Computed values

At the r2SCAN level, F on the O site in ordered Hf0.5Zr0.5O2 (Pc) (O site, 1 Hf + 2 Zr neighbours at a mean 2.11 Å, net moment 0 μB at charge +1 and 1 μB at charge 0, metastable form at charge +1) (remark: the host also self-traps holes; such energies were too low in their lab check) shows a vertical emission energy if radiative (hole capture at charge 0) of 3.65 eV.
At the r2SCAN level, a near-interface Ge dangling bond with three Ge back-bonds at GeO2/Ge(111) (0.8 Å deep in Ge, measured from interface 2) (remark: one site in one model; shallow levels aren't counted) shows a stable charge across the gap of Ge of -1 e.
At the DD-PBE0 on HSE06 geometries level, Nb on the Ga site in gallium phosphide (charge +1, spin 1/2, about D2d symmetry, nucleus: Nb with 4 P at 2.42 Å, part of the defect and with the most spin) (remark: not checked against measurements) shows a quadrupole coupling eQVzz/h of ⁹³Nb of -45.4 MHz.
According to PBEsol, the band of the skeletal bend at N bonded to two C and Hf (mixed with the skeletal bend at Hf bonded to N and four O; one mode per cell) at the reacting site before the step O-Hf(NEtMe)(OH)2* + H2O → O-Hf(OH)3* + HNEtMe (earlier: Hf(NEtMe)4 binds at O-H and loses NEtMe as HNEtMe, then H2O replaces the grafted group's NEtMe with OH, releasing HNEtMe (twice)) on α-cristobalite SiO2(101) with 4.9 single silanols per nm² (1.6 nm² cell) (remark: not checked against measurements; rough, from few k-points) has an infrared intensity (per cell, summed over both in-plane directions) of 16 km/mol.
At the DD-PBE0 on HSE06 geometries level, Pt on the Al site in aluminum nitride (charge -1, spin 1, about Cs symmetry, nucleus: Al with 4 N at 1.82 to 1.90 Å, 3.04 Å from the atom with the most spin, mean of 2 alike) shows a quadrupole coupling eQVzz/h of ²⁷Al of -5.14 MHz and a net spin on the atom (in its Voronoi cell) of 0.012 electrons.
According to r2SCAN, C migration by the interstitial mechanism in Re (P63/mmc) (remark: this method missed its lab check on diffusivities) has a migration barrier for diffusion within the (001) plane (without zero-point energy) of 2.47 eV and a migration barrier for diffusion within the (001) plane (with zero-point energy) of 2.42 eV.
At the r2SCAN with half a core hole level, an O atom (of a hydroxyl; neighbours Zn at 2.02 Å (which has 4 O), In at 2.12 Å (5 O); H at 0.978 Å; 0.98 Å from the defect) at interstitial H (charge +1; as a hydroxyl; nearest metals Zn at 2.4 Å, In at 2.4 Å, Zn at 2.6 Å, Ga at 2.7 Å and Zn at 2.9 Å) in amorphous 2:2:1 indium-gallium-zinc oxide (broadening = 1 eV, energy calibrated to expt. ZnO peak) (remark: such values missed their lab check; a learned potential made the glass) shows an onset of the O K-edge absorption (where the cross-section reaches 0.25 Mb) of 532.88 eV, a centroid of the O K-edge absorption (over 528 to 548 eV) of 539.79 eV, a peak energy of the O K-edge absorption (1st of 2 peaks) of 539.2 eV and a peak energy of the O K-edge absorption (2nd of 2 peaks) of 544.7 eV.
At the r2SCAN level, an O atom (neighbours Zn at 2.05 Å (which has 4 O), In at 2.08 Å (5 O), In at 2.13 Å (5 O), Zn at 2.21 Å (4 O); 2.48 Å from the defect) at an O vacancy (charge +2; the missing O was bonded to 2 In and 1 Zn; nearest metals Zn at 2.2 Å, In at 2.3 Å, In at 2.4 Å, Zn at 2.7 Å and In at 3.0 Å) in amorphous 3:1:2 indium-gallium-zinc oxide (remark: not checked against measurements; a learned potential made the glass; includes a lasting rearrangement of the glass; without the cell's charged background, about 0.2 eV higher per unit of positive charge; with the core hole its sign may differ) shows an initial-state O 1s binding-energy shift (relative to its element's mean in the defect-free film) of 0.29 eV and an initial-state O 1s binding-energy shift (relative to the same atom without the defect) of 0.71 eV.
According to B3LYP-D4/C-PCM, the second transition state in the aqueous cleavage of the Si-H bond of Si(SiH3)2(OH)-H (a cluster model of silicon) by water (helped by H3PO4) (3 further explicit waters, etchant at 1 mol/L, associative path; at this point: H transfer) has a Si-H distance (bond to the leaving group) of 1.566 Å and a magnitude of the imaginary frequency of 532 cm-1.
According to r2SCAN, an O atom (bonded to 2 In and 1 Ga; 3.10 Å from the defect) (the higher in coupling of 2 such) at an O vacancy holding one H (charge -1; as H on metal; the missing O was bonded to 1 In and 2 Ga; nearest metals Ga at 1.8 Å, In at 2.1 Å, Ga at 2.4 Å, In at 3.0 Å and Ga at 3.6 Å) in a-InGaO (In:Ga = 1:2) (remark: such values missed their lab check; a learned potential made the glass; it may ionize in a larger cell; metals trap two of the electrons, and in HSE06 such forms are almost never as stable as charge +1) has a quadrupole coupling C_Q of ¹⁷O of 5.22 MHz and a field-gradient asymmetry η of 0.71.
At the LDA on r2SCAN+rVV10 geometries level, a short-circuited Ir(111)/wurtzite Ga0.67Sc0.33N(0001)/Ir(111) capacitor (8 cation layers, ordered zigzag chains of the minority cation, mismatch taken up by straining the fcc Ir, abrupt interfaces, no domain walls) (remark: not checked against measurements) shows an out-of-plane electric field in the film (negative if it opposes the polarization) of 2.5 MV/cm.
At the HSE06+rVV10 on r2SCAN+rVV10 geometries level, lone tin adatom on suspended monolayer 1H-MoSe2 with one oxygen dopant replacing an Se atom of the upper face (remark: not checked against measurements; assumes that the spin changes freely) shows a barrier to pass through the sheet from where it lands (from above) of 3.80 eV and a barrier to pass through the sheet from where it lands (from below) of 3.40 eV.